When Co2NiPt3Cu6 [C2/m] is calculated with r²SCAN+rVV10, the net spin moment is 0.38 μB per atom. We ran TM on CrTi2SiC4 [P3m1] and found that its net spin moment is 0.25 μB per atom. When NiO [R-3m] is calculated with mBEEF, the net spin moment is 0.00 μB per atom. We ran WC on tetragonal IrAsO4 [I4_1md] and found that its net spin moment is 0.00 μB per atom.